Relaxed structures from a DFT study of B on Al's site at the Al core of the 90° Shockley partial in AlAs (F-43m)

They can include metastable forms and reference structures, such as a clean host or a free molecule. Learned potentials proposed many of the starting structures, and made any amorphous part.

The defect in the dipole's cell (Al287As288B, charge +2), relaxed in r2SCAN:
576
Lattice="19.6482 -19.728 0.0167 22.0094 19.728 -0.0284 0 0 16.0645" pbc="T T T"
As 20.435 -16.849 0.012
Al 22.732 -16.016 0.018
As 15.679 -13.553 0.011
As 22.63 -13.556 0.01
Al 18.005 -12.727 0.012
As 10.989 -10.265 0.023
As 17.976 -10.261 0.006
Al 20.301 -9.448 0.004
As 20.342 -6.984 0.001
As 27.229 -6.999 -0.001
Al 29.541 -6.223 0.02
Al 8.617 -6.122 0.016
As 29.606 -3.754 0.016
As 8.527 -3.654 0.018
Al 3.814 -2.863 0.013
Al 1.105 0.423 0.017
As 35.475 2.833 0.01
Al 23.535 3.721 -0.01
Al 37.8 3.712 -0.013
As 30.653 6.118 0.039
As 16.719 6.153 -0.002
As 23.638 6.178 -0.003
Al 19.035 6.978 -0.005
Al 25.971 6.994 0.004
Al 32.99 6.972 0.004
As 12.161 9.402 -0.01
As 19.054 9.432 0.004
As 26.003 9.458 0
Al 14.458 10.212 0.026
Al 21.359 10.274 -0.005
Al 28.331 10.284 0.012
As 21.32 12.736 -0.008
As 28.305 12.754 -0.004
Al 16.72 13.479 -0.004
Al 23.628 13.566 -0.011
As 23.514 16.027 -0.022
Al 18.884 16.829 -0.022
As 3.45 -0.414 0.079
Al 7.998 0.425 0.054
Al 30.638 3.635 0.098
As 14.43 12.656 0.073
Al 31.922 -3.022 0.229
As 32.477 -0.613 0.743
As 34.778 -0.619 1.75
As 15.039 -0.283 1.758
Al 11.036 0.639 1.813
As 12.241 -3.596 1.873
Al 14.649 -2.795 1.899
As 28.851 -0.476 1.94
Al 24.378 0.432 1.932
As 16.978 -16.84 2.014
Al 19.29 -16.008 2.021
As 19.171 -13.55 2.018
As 26.061 -13.52 1.996
Al 14.479 -12.76 2.021
Al 21.482 -12.731 2.017
As 14.476 -10.275 2.015
As 21.45 -10.272 2.011
As 28.335 -10.269 1.998
Al 30.655 -9.533 2.007
Al 9.826 -9.407 2.035
Al 16.811 -9.445 2.018
Al 23.756 -9.446 2.011
As 30.646 -7.099 2.013
As 16.857 -6.97 2.018
As 23.79 -6.989 2.006
As 9.835 -6.911 2.024
Al 19.199 -6.162 2.009
Al 26.099 -6.184 2.004
Al 12.185 -6.089 1.959
As 5.035 -3.664 2.03
As 19.337 -3.697 2.012
As 26.198 -3.722 1.997
Al 35.15 -3.051 2.017
Al 21.68 -2.862 1.998
Al 28.506 -2.937 2.014
As 22.023 -0.411 1.983
Al 17.474 0.449 1.959
Al 39.322 0.435 1.97
As 4.228 2.876 2.006
As 17.755 2.885 1.999
As 24.696 2.88 1.988
As 10.932 3.022 1.962
Al 34.199 3.588 2.021
Al 13.28 3.689 1.989
Al 20.079 3.716 1.996
Al 27.065 3.683 2
Al 6.483 3.766 1.979
As 13.302 6.136 1.972
As 34.15 6.085 2.003
As 20.173 6.168 2.004
As 27.142 6.152 2.008
Al 8.701 7.025 1.963
Al 15.596 6.968 2.011
Al 22.489 7.005 2.004
Al 29.488 6.962 2.05
As 15.606 9.41 2.027
As 29.514 9.448 2.021
As 22.521 9.465 2.005
Al 17.904 10.243 2.012
Al 24.84 10.293 2.006
As 17.865 12.697 2.014
As 24.812 12.758 2
Al 20.155 13.545 2.001
Al 27.133 13.595 2.005
As 20.038 16.004 1.987
Al 22.325 16.85 1.984
As 21.994 19.306 1.987
Al 32.935 -6.312 2.122
Al 7.357 -2.793 2.059
Al 4.651 0.434 2.058
As 7.058 -0.335 2.179
As 31.767 2.783 2.153
As 32.892 -3.876 2.265
Al 31.081 0.412 2.477
As 11.823 -0.446 3.822
As 38.118 -0.423 3.92
Al 27.705 0.415 3.896
Al 35.74 0.419 3.887
As 20.442 -16.847 4.027
Al 22.739 -16.017 4.034
As 15.677 -13.561 4.024
As 22.627 -13.562 4.026
Al 18.003 -12.732 4.025
Al 24.922 -12.735 4.022
As 10.992 -10.273 4.035
As 17.978 -10.267 4.022
As 24.883 -10.286 4.017
Al 20.302 -9.452 4.019
Al 27.185 -9.49 4.011
Al 13.318 -9.404 4.016
As 27.186 -7.052 4.013
As 20.344 -6.989 4.014
As 13.337 -6.907 3.997
Al 29.503 -6.345 4.021
Al 22.661 -6.162 4.012
Al 15.682 -6.084 3.997
Al 8.676 -6.03 4.039
As 29.493 -3.925 4.006
As 36.285 -3.776 4.046
As 22.789 -3.702 4.006
As 15.768 -3.583 3.976
As 8.696 -3.506 4.045
Al 3.793 -2.869 4.028
Al 25.108 -2.878 4.001
Al 11.164 -2.842 3.954
Al 18.172 -2.85 3.999
As 3.457 -0.415 4.02
As 18.488 -0.399 4.015
As 25.401 -0.422 3.972
Al 1.128 0.428 4
Al 20.874 0.43 3.988
Al 14.098 0.471 3.977
As 28.215 2.839 4.03
As 14.348 2.897 4.008
As 21.199 2.877 4
As 35.454 2.861 4.009
As 7.556 3.019 4.017
Al 16.654 3.714 4.018
Al 23.537 3.713 3.996
Al 37.796 3.704 3.988
Al 9.828 3.845 4.027
As 16.726 6.16 4.02
As 23.645 6.176 4.006
As 9.851 6.266 3.973
Al 12.17 6.982 3.99
Al 19.034 6.983 4.015
Al 25.978 7.001 4.012
Al 32.992 6.961 4.019
As 12.161 9.421 4.003
As 19.056 9.435 4.017
As 26.02 9.474 4.011
Al 14.467 10.202 4.043
Al 21.359 10.275 4.014
Al 28.352 10.315 4.022
As 21.317 12.733 4.008
As 28.355 12.804 4.009
Al 16.722 13.495 4.03
Al 23.623 13.562 4.005
As 23.5 16.02 3.994
Al 18.881 16.851 3.985
Al 30.625 3.628 4.149
As 30.649 6.111 4.081
As 14.449 12.636 4.087
Al 31.703 -3.047 4.268
Al 8.041 0.625 4.291
As 31.189 -0.627 4.803
Al 10.353 0.618 5.471
As 28.876 -0.624 5.777
As 34.81 -0.481 5.927
Al 39.304 0.425 5.938
As 16.959 -16.848 6.027
Al 19.277 -16.018 6.034
As 19.163 -13.556 6.036
As 26.061 -13.518 6.044
Al 14.514 -12.718 6.033
Al 21.476 -12.738 6.035
As 21.442 -10.278 6.03
As 28.338 -10.265 6.022
As 14.491 -10.244 6.021
Al 23.749 -9.456 6.024
Al 30.655 -9.517 6.033
Al 9.828 -9.41 6.043
Al 16.819 -9.416 6.018
As 30.647 -7.078 6.046
As 23.774 -7.002 6.023
As 9.839 -6.915 6.042
As 16.853 -6.94 6
Al 26.085 -6.213 6.023
Al 12.185 -6.076 6.03
Al 19.197 -6.15 6.013
As 26.158 -3.761 6.019
As 5.006 -3.701 6.028
As 19.325 -3.688 6
As 12.246 -3.582 6.04
Al 28.47 -3.045 6.004
Al 21.67 -2.86 6.007
Al 35.127 -2.946 6.036
Al 7.314 -2.815 6.044
Al 14.654 -2.786 6.043
As 22 -0.409 5.993
Al 24.335 0.444 5.986
As 4.211 2.879 6.033
As 10.979 2.95 5.964
As 17.756 2.869 6.02
As 24.675 2.889 6.011
Al 20.073 3.705 6.012
Al 27.032 3.705 6.014
Al 13.26 3.751 6.02
As 13.295 6.189 6.005
As 20.176 6.163 6.019
As 27.131 6.168 6.026
As 34.198 6.165 6.026
Al 8.706 7.026 6
Al 15.6 6.982 6.033
Al 22.491 6.996 6.016
As 22.52 9.456 6.019
As 29.509 9.463 6.036
Al 17.912 10.244 6.027
Al 24.838 10.279 6.019
As 17.879 12.691 6.027
As 24.8 12.741 6.012
Al 20.161 13.557 6.015
Al 27.119 13.569 6.014
As 20.04 16.019 5.997
Al 22.329 16.861 6
As 22.012 19.32 5.976
Al 32.945 -6.303 6.107
As 6.759 -0.409 6.116
As 14.982 -0.337 6.127
Al 4.478 0.421 6.07
Al 17.369 0.429 6.055
Al 34.277 3.699 6.052
Al 6.475 3.765 6.051
Al 29.475 6.983 6.064
As 15.612 9.423 6.051
As 32.911 -3.863 6.194
As 31.946 2.835 6.173
Al 32.596 0.455 6.488
As 10.208 -0.408 7.737
As 25.545 -0.413 7.938
Al 27.936 0.421 7.908
Al 35.966 0.4 7.888
As 20.431 -16.849 8.045
As 15.68 -13.55 8.044
As 22.631 -13.556 8.044
Al 18.003 -12.717 8.043
Al 24.918 -12.696 8.04
As 17.97 -10.246 8.035
As 24.899 -10.248 8.034
Al 13.323 -9.426 8.035
Al 20.297 -9.44 8.035
Al 27.207 -9.449 8.03
As 20.333 -6.975 8.029
As 27.231 -6.997 8.034
As 13.366 -6.949 8.015
Al 22.656 -6.154 8.028
Al 15.711 -6.134 8.025
As 29.609 -3.759 8.048
As 36.28 -3.795 8.024
As 15.841 -3.671 8.015
As 22.785 -3.689 8.02
Al 3.812 -2.862 8.048
Al 18.207 -2.864 8.02
Al 25.112 -2.861 8.017
Al 10.829 -2.794 7.952
As 18.576 -0.422 8.001
As 38.271 -0.431 7.978
Al 1.103 0.423 8.05
Al 20.898 0.431 7.999
As 35.476 2.835 8.042
As 7.624 2.882 8.024
As 21.204 2.88 8.02
As 28.242 2.861 8.001
As 14.419 3.015 8.021
Al 23.534 3.721 8.02
Al 37.801 3.714 8.02
Al 9.871 3.778 7.978
Al 16.701 3.772 8.027
As 9.854 6.216 7.992
As 16.762 6.207 8.036
As 23.639 6.177 8.028
Al 12.157 6.994 8.015
Al 19.06 7.013 8.03
Al 25.97 6.992 8.036
Al 32.989 6.972 8.037
As 12.158 9.426 8.022
As 19.071 9.46 8.037
As 26.001 9.455 8.032
Al 21.372 10.289 8.028
Al 28.328 10.278 8.045
As 21.325 12.747 8.024
As 28.298 12.744 8.029
Al 16.723 13.486 8.029
Al 23.633 13.571 8.022
As 23.513 16.03 8.01
Al 18.886 16.833 8.01
Al 22.726 -16.017 8.053
As 10.989 -10.265 8.056
Al 29.545 -6.229 8.052
Al 8.608 -6.132 8.053
As 8.516 -3.674 8.056
As 3.445 -0.414 8.112
Al 7.916 0.41 8.098
Al 30.636 3.635 8.13
As 30.652 6.118 8.07
Al 14.46 10.222 8.06
As 14.432 12.665 8.105
Al 31.924 -3.023 8.261
Al 13.977 0.624 8.274
As 32.478 -0.614 8.776
Al 11.665 0.615 9.416
As 34.78 -0.617 9.782
As 12.258 -3.568 9.902
As 16.979 -16.839 10.048
As 19.171 -13.547 10.047
As 26.066 -13.524 10.031
Al 21.482 -12.729 10.049
As 14.475 -10.27 10.049
As 21.449 -10.269 10.04
As 28.338 -10.272 10.032
Al 16.808 -9.43 10.05
Al 23.756 -9.443 10.042
As 23.787 -6.985 10.035
Al 19.192 -6.154 10.041
Al 26.097 -6.181 10.036
Al 12.189 -6.06 9.99
As 19.326 -3.689 10.04
As 26.195 -3.719 10.026
Al 35.151 -3.05 10.05
Al 21.671 -2.856 10.028
Al 28.504 -2.938 10.044
Al 14.696 -2.805 10.014
As 28.847 -0.477 9.967
As 22.023 -0.406 10.002
Al 17.555 0.422 10.041
Al 24.376 0.434 9.958
Al 39.327 0.437 10.006
As 4.224 2.872 10.04
As 10.973 2.936 9.968
As 17.784 2.877 10.027
As 24.698 2.882 10.019
Al 20.087 3.717 10.031
Al 27.066 3.685 10.032
Al 6.482 3.758 10.007
Al 13.231 3.812 9.988
As 34.15 6.087 10.036
As 13.302 6.237 10.037
As 20.186 6.171 10.037
As 27.143 6.153 10.04
Al 8.709 7.021 9.995
Al 15.61 6.998 10.041
Al 22.496 7.008 10.038
As 22.525 9.468 10.038
Al 17.913 10.26 10.045
Al 24.843 10.293 10.04
As 17.87 12.711 10.047
As 24.811 12.758 10.033
Al 20.16 13.553 10.034
Al 27.131 13.593 10.039
As 20.04 16.011 10.02
Al 22.327 16.854 10.018
As 22.002 19.31 10.027
Al 19.29 -16.006 10.054
Al 14.478 -12.756 10.054
Al 30.657 -9.535 10.05
Al 9.829 -9.402 10.068
As 30.648 -7.101 10.051
As 16.847 -6.951 10.053
As 9.843 -6.906 10.056
As 5.032 -3.67 10.062
Al 7.354 -2.797 10.097
As 15.281 -0.411 10.1
Al 4.639 0.428 10.101
Al 34.199 3.589 10.053
Al 29.489 6.964 10.082
As 15.616 9.437 10.062
As 29.516 9.45 10.054
Al 32.936 -6.311 10.156
As 7.021 -0.349 10.233
As 31.766 2.783 10.185
As 32.893 -3.875 10.298
Al 31.078 0.412 10.505
As 11.833 -0.383 11.751
Al 27.704 0.416 11.925
Al 35.739 0.419 11.92
Al 24.923 -12.736 12.05
As 17.978 -10.267 12.048
As 24.883 -10.286 12.048
Al 20.301 -9.45 12.049
Al 27.185 -9.49 12.041
Al 13.316 -9.397 12.049
As 27.185 -7.052 12.045
As 20.343 -6.988 12.042
As 13.338 -6.899 12.03
Al 22.66 -6.16 12.042
As 29.492 -3.924 12.037
As 22.788 -3.699 12.033
Al 18.19 -2.853 12.049
Al 25.107 -2.875 12.031
Al 11.2 -2.761 11.972
As 25.4 -0.419 12.002
As 38.118 -0.422 11.953
Al 1.135 0.428 12.044
Al 20.942 0.431 12.047
As 14.349 2.886 11.97
As 21.216 2.882 12.038
As 35.453 2.861 12.041
As 7.57 3.007 12.039
Al 16.648 3.709 12.016
Al 23.549 3.719 12.032
Al 37.796 3.705 12.021
Al 9.856 3.807 11.979
As 9.858 6.241 11.998
As 16.731 6.158 12.044
As 23.652 6.181 12.041
Al 19.036 6.984 12.04
Al 25.984 7.006 12.045
As 19.058 9.436 12.048
As 26.025 9.478 12.045
Al 21.36 10.276 12.045
As 21.318 12.734 12.041
As 28.363 12.81 12.041
Al 23.624 13.562 12.038
As 23.501 16.021 12.027
Al 18.881 16.852 12.019
As 20.443 -16.847 12.061
Al 22.742 -16.018 12.066
As 15.677 -13.561 12.056
As 22.628 -13.563 12.057
Al 18.003 -12.732 12.054
As 10.993 -10.271 12.068
Al 29.502 -6.345 12.055
Al 15.691 -6.098 12.065
Al 8.686 -6.013 12.066
As 36.285 -3.775 12.08
As 15.79 -3.61 12.083
As 8.721 -3.492 12.072
Al 3.795 -2.871 12.06
As 3.466 -0.416 12.077
As 18.598 -0.413 12.078
Al 14.115 0.445 12.074
As 28.216 2.84 12.062
As 30.65 6.112 12.114
Al 12.166 6.987 12.055
Al 32.992 6.963 12.051
As 12.158 9.426 12.06
Al 14.466 10.204 12.079
Al 28.356 10.321 12.054
As 14.449 12.638 12.123
Al 16.723 13.497 12.064
Al 30.625 3.629 12.181
Al 31.702 -3.047 12.3
Al 8.047 0.609 12.314
As 31.187 -0.626 12.832
Al 10.386 0.654 13.405
As 28.876 -0.622 13.808
As 16.869 -6.969 14.046
As 26.157 -3.761 14.049
As 19.347 -3.701 14.041
Al 28.468 -3.043 14.035
Al 21.688 -2.864 14.046
As 34.807 -0.483 13.958
Al 24.362 0.445 14.032
Al 39.302 0.424 13.972
As 17.757 2.884 14.036
As 24.683 2.892 14.048
As 10.974 2.965 13.975
Al 13.28 3.662 13.99
Al 20.084 3.713 14.042
Al 27.038 3.708 14.049
As 20.175 6.166 14.05
Al 8.708 7.017 14.013
Al 22.492 6.999 14.049
As 24.803 12.743 14.045
Al 20.158 13.552 14.047
Al 27.123 13.572 14.043
As 20.039 16.016 14.03
Al 22.327 16.858 14.033
As 22.008 19.318 14.012
As 16.959 -16.849 14.059
Al 19.278 -16.019 14.067
As 19.163 -13.558 14.066
As 26.062 -13.521 14.074
Al 14.513 -12.72 14.064
Al 21.475 -12.739 14.065
As 21.441 -10.28 14.06
As 28.338 -10.271 14.052
As 14.492 -10.247 14.051
Al 23.748 -9.456 14.053
Al 30.651 -9.513 14.077
Al 9.831 -9.404 14.075
Al 16.825 -9.436 14.056
As 30.644 -7.075 14.085
As 23.774 -7.002 14.053
As 9.844 -6.905 14.072
Al 32.943 -6.303 14.142
Al 19.207 -6.162 14.052
Al 26.084 -6.213 14.054
Al 12.19 -6.063 14.059
As 5.012 -3.698 14.059
As 12.248 -3.561 14.073
Al 35.126 -2.947 14.069
Al 7.325 -2.824 14.059
Al 14.657 -2.791 14.136
As 22.04 -0.415 14.053
Al 4.509 0.423 14.12
Al 17.479 0.448 14.078
As 4.222 2.878 14.065
Al 34.276 3.698 14.084
Al 6.486 3.762 14.063
As 13.309 6.117 14.056
As 27.135 6.172 14.06
As 34.197 6.164 14.058
Al 15.593 6.967 14.051
Al 29.478 6.987 14.097
As 15.608 9.409 14.083
As 22.52 9.457 14.052
As 29.513 9.468 14.069
Al 17.908 10.234 14.057
Al 24.839 10.282 14.052
As 17.876 12.684 14.06
As 32.909 -3.863 14.228
As 6.806 -0.414 14.173
As 31.945 2.834 14.205
As 15.035 -0.282 14.291
Al 32.594 0.454 14.519
As 10.416 -0.356 15.791
Al 27.946 0.421 15.944
Al 35.962 0.398 15.92
As 13.366 -6.954 16.043
Al 10.85 -2.803 16.002
As 25.56 -0.416 15.982
As 38.266 -0.434 16.009
Al 20.919 0.429 16.046
As 14.375 2.715 16.033
As 28.246 2.861 16.035
Al 16.674 3.713 16.049
Al 9.852 3.8 15.967
As 9.85 6.227 16.022
Al 12.164 6.965 16.038
Al 24.916 -12.696 16.066
As 24.896 -10.248 16.064
Al 27.205 -9.451 16.058
Al 13.324 -9.433 16.065
Al 15.718 -6.166 16.06
Al 22.663 -6.16 16.063
As 36.277 -3.8 16.056
As 15.868 -3.702 16.054
As 22.796 -3.695 16.058
Al 18.232 -2.878 16.055
Al 25.12 -2.863 16.052
As 18.591 -0.431 16.054
B 14.67 0.695 16.056
As 7.625 2.883 16.054
As 21.2 2.879 16.053
